[PBE+D3(BJ)] WReSeTe3 in Pm, monoclinic: mean distance from the Re site to its 8 nearest neighbours = 2.734 Å